{"compound": "HfTeSe", "space_group": "C2/m, monoclinic", "method": "r2SCAN+rVV10", "bulk modulus [GPa]": 30}